Simulation summary

Compound  Space group  Case  Functional  Remark  net spin moment [μ_B/atom]
Ni<sub>5</sub>Cu<sub>4</sub>  I4/mmm, #139  (001)-oriented surface, 7.0 Å film  DFT (PBEsol)  doubtful  0.28
VCoGe  Pnma, #62  (010)-oriented surface, 5.5 Å film  r2SCAN meta-GGA  doubtful  0.70
Fe2CoPd3  P4/mmm  -  HSE12s  -  1.70
TiVO<sub>4</sub>  C222<sub>1</sub>, #20  (110)-oriented surface, 9.2 Å film  r2SCAN meta-GGA  -  0.17
Fe<sub>2</sub>CoNi<sub>3</sub>  P-3m1, #164  (10-10)-oriented surface, 4.3 Å film  HSE06 hybrid DFT  doubtful: the cells may be in different spin or electronic states, so their differences needn't come from the stated change  1.81
LiTbSe<sub>2</sub>  R-3m, #166  (11-20)-oriented surface, 6.0 Å film  r2SCAN meta-GGA  -  1.50
Ru<sub>2</sub>CoNi<sub>3</sub>  P3m1, #156  (11-20)-oriented surface, 3.9 Å film  r2SCAN meta-GGA  -  0.87
CoPd<sub>3</sub>Ni<sub>3</sub>  R3m, #160  (11-20)-oriented surface, 3.9 Å film  r2SCAN meta-GGA  -  0.85
Ni<sub>3</sub>Fe  P4/nmm, #129  (100)-oriented surface, 6.1 Å film  r2SCAN+rVV10  -  1.30
RbCrSe<sub>2</sub>  R-3m, #166  (11-20)-oriented surface, 3.8 Å film  r2SCAN meta-GGA  -  0.75
MnGeO<sub>3</sub>  C2/c, #15  (001)-oriented surface, 5.2 Å film  HISS  not the ground state  1.00
Mg<sub>2</sub>VI<sub>6</sub>  C2/m, #12  -  HSE06+D3(BJ)  -  0.33
Co<sub>2</sub>PdAl<sub>3</sub>  P4/mmm, #123  (110)-oriented surface, 5.9 Å film  r2SCAN meta-GGA  -  0.29
MnNi₆Sc₄Ti  #164  -  DFT (PBEsol)  -  0.25
Rh2NiAl  Fm-3m  -  r2SCAN+SOC  -  0.51
BaCrS<sub>2</sub>  P4/nmm, #129  -  HSE06 hybrid DFT  -  1.00